Within r2SCAN meta-GGA, O_i point defect near the interface of a-La2O3 on a-SiO2 (interface 1, depth 5.3 Å into a-La2O3, CN(La) = 3 and CN(O) = 1 for charge +2, CN(La) = 4 for charge -2) (remark: one site in one model; a metastable level in HSE06; includes a wider rearrangement of the stack; the same calculation in HSE06 missed its lab check) is found to have a (0/-1) charge transition level above the a-La2O3 VBM of 1.20 eV. Within TASK, vacant O site near the boundary between non-crystalline La2O3 and non-crystalline HfO2 (5.4 Å from interface 1 in a-HfO2, coordinated by 3 Hf) (remark: one site in one model; a metastable level in HSE06; not converged with the cell's size; a lower structure may be missing; the same calculation in HSE06 missed its lab check) is found to have a (+2/+1) charge transition level above the a-La2O3 VBM of 3.61 eV.